Computed values

We ran hybrid DFT (HSE06) on the point defect P_Al in ordered In0.125Al0.875N [Cm] (chemically ordered alloy, 2a site, 4 N neighbors, mean bond length 1.91 Å) and found that its r_min(P–N), charge state q = +2 is 1.68 Å, its distance of the P atom from the lattice site, charge +2 is 0.01 Å, its r_min(P–N), charge state q = 0 is 1.78 Å and its distance of the P atom from the lattice site, charge 0 is 0.16 Å. When the point defect P_Al in ordered Sc0.125Al0.875N [Cm] (chemically ordered alloy, 2a site, 4 N neighbors, mean bond length 1.91 Å) is calculated with hybrid DFT (HSE06), the r_min(P–N), charge state q = -2 is 1.75 Å, the distance of the P atom from the lattice site, charge -2 is 0.75 Å, the r_min(P–N), charge state q = -4 is 1.88 Å and the distance of the P atom from the lattice site, charge -4 is 0.87 Å. We ran hybrid DFT (HSE06) on the point defect P_i in 2H-aluminum nitride and found that its r_min(P–N), charge state q = +5 is 1.65 Å, its r_min(P–N), charge state q = +3 is 1.72 Å, its r_min(P–N), charge state q = +1 is 1.72 Å, its r_min(P–N), charge state q = 0 is 1.65 Å and its r_min(P–N), charge state q = -1 is 1.72 Å.